Simulation summary

Compound & System & Theory & Remark & Result \\
\hline
amorphous SiO$_2$ surface with an OH density of 4.1 nm⁻² & reaction O-H* + Hf(OtBu)4 → O-Hf(OtBu)3* + tBuOH (Hf(OtBu)4 = tetrakis(tert-butoxo)hafnium) at a full inhibitor layer of acetic acid (bound by AcOH + OH* → C2H3O2* + H2O; 3.4 per nm²), less one molecule per cell,, 1.45 nm² cell, gas at 10 Pa & transition-state theory on r²SCAN+rVV10 & not checked against measurements; an unconfirmed saddle; one patch of a glass that a learned potential made; the slab has a lower form; with estimated vibrations & activation energy for reaction out of the adsorbed state from the Arrhenius equation at 250 °C 0.26 eV; log10(A / s⁻¹) for the reaction from the adsorbed state at 250 °C 13.1; common logarithm of the forward reaction rate coefficient (per second, from the adsorbed state) at 250 °C 10.6; log10 of the reverse rate constant in s⁻¹ at 250 °C 7.7; log10 of the reaction probability at 250 °C -2.0 \\
(2×1)-O/Mo(110) with 1/2 ML of O at 3-fold sites & reaction BuSH → SBu* + H* (by S-H scission, on the surface's metal atoms; BuSH = butanethiol), 1.12 nm² cell, gas at 10 Pa & transition-state theory on rev-vdW-DF2//r²SCAN+rVV10 & this method missed its lab check on sticking probabilities; with estimated vibrations & activation energy for reaction out of the adsorbed state from the Arrhenius equation at 250 °C 0.26 eV; common logarithm of the forward reaction rate coefficient (per second, from the adsorbed state) at 250 °C 10.2; log10 of the reverse rate constant in s⁻¹ at 250 °C 0.8; log10 of the reaction probability at 250 °C 0.0 \\